First-principles data

* tetragonal ZrHf2GeO8 (I-42m, no. 121): r²SCAN B0 224 GPa
* orthorhombic NiGeS (Pmn21, no. 31): r²SCAN crystallographic density Dx 5.98 g/cm^3, energy above the convex hull of competing phases -59 meV per atom, crystal binding energy relative to isolated atoms 4.25 eV atom⁻¹, density of states at the Fermi level 0.10 per eV per atom
* orthorhombic Mn3V2Si2 (Immm, no. 71): r²SCAN formation energy -0.2 eV atom⁻¹
* Li2PdPt (P-6m2): r²SCAN r2SCAN resistivity of a square wire of width 8 nm at room temperature 7.7 μΩ-cm
* CsCuO2 (Immm): r2SCAN+rVV10 net magnetic moment μ 0.0 μB per atom
* LiSrSb (P63/mmc): r2SCAN+rVV10 (remark: without LO-TO splitting) ω_max(Γ) 371 cm^-1
* As2O2S (Pmn21): r2SCAN+rVV10 net magnetic moment μ 0.0 μB per atom
* tetragonal Rb2TeI4Cl2 (I4/mmm, no. 139): r²SCAN calculated band-gap energy 1.7 eV